Nb$_7$Au in P4/mmm / HSE06 / density of states N(E) averaged over approximately E$_F$ ± 0.2 eV 0.671 states/eV per atom
MgNbVO2F8 in Cm / rVV10 / lowest zone-center optical phonon frequency (negative if imaginary) 41.87 cm^-1
CrCu$_2$ScN in P4/mmm / HSE06 (remark: doubtful) / maximum zone-centre vibrational frequency of the computational cell 607.7 cm^-1
Li$_3$Lu$_2$ScPt$_3$Sn$_3$ in Imm2 / r2SCAN / ρ 10.60 g/cm^3 / mean nearest-neighbour (NN) spacing 2.812 Å / lattice parameter along the a axis 4.645 Å / length of lattice vector b 13.94 Å / c 6.571 Å / average Sn-site bond length (first coordination sphere) 2.932 Å
MgAg2SiSe4 in I-42m, +3% uniaxial strain along [001], other dimensions held / PET-MAD-S 1.6 (machine-learned potential) / lowest zone-center optical phonon frequency (negative if imaginary) 47.33 cm^-1
SnGe3S8 in C2/m / rVV10 / enthalpy of formation -0.33 eV/atom
ZrCo$_2$Zn in Fm$\bar{3}$m / PET-OMat-S (machine-learned potential) (remark: without LO-TO splitting) / ω$_{max}$(Γ) 222 cm^-1
ScInAlN$_3$ in P3m1 / OFR2 / enthalpy of formation -1.08 eV/atom
TeSe$_2$ in C2, -3% uniaxial deformation along [010] / optB88-vdW (remark: doubtful: it relaxed to a cell whose proportions differ from the given one's by over 8%) / average volume per atom 28.9 Å³/atom
Mg$_3$SSe$_2$ in Immm / GW (G0W0@r²SCAN) / calculated direct band gap 3.474 eV
TaTiMn$_4$ in F$\bar{4}$3m / r2SCAN (remark: doubtful) / elastic stiffness c44 103.0 GPa / maximum atom-resolved spin moment 1.879 Bohr magnetons / ν$_H$ 0.269 / isotropic aggregate V$_P$ 5.856 km/s / v$_t$ (polycrystal) 3.290 km/s / Θ$_D$ (elastic) 460.3 K
CaB$_2$C$_2$ in I4/mcm / PET-OMAD-S (machine-learned potential) / lattice thermal conductivity (κ$_{xx}$ + κ$_{yy}$ + κ$_{zz}$)/3 at 300 K 32.58 W/mK / basal-plane (⊥ c) lattice thermal conductivity at T = 300 K 41.52 W/mK / phonon thermal conductivity along the c-axis at 300 K 14.70 W/mK / isotopically pure lattice thermal conductivity κ$_{pure}$ at 300 K, averaged over x, y and z 35.81 W/mK
SnSi$_3$O$_8$ in Pmmm / rigid-ion Morse (force field) / average volume per atom 9.2 Å³/atom
Li$_3$UO$_4$ in I4/mmm, +3% strain along [100], no Poisson relaxation / PBEsol+SOC / magnetization M 0.10 Bohr magnetons per atom
AuAg$_5$ in P4/mmm / PBEsol / ab-plane electron-phonon resistivity at 300 K 1.928 uOhm cm / phonon-limited resistivity along the c axis at 300 K 2.274 uOhm cm / total EPC strength λ 0.134 / electron mean free path λ (300 K) 45.42 nm
Hf2Mn3Fe in R-3m, -1% uniaxial strain along [0001] / SevenNet-l3i5 (machine-learned potential) / average volume per atom 14.3 Å³/atom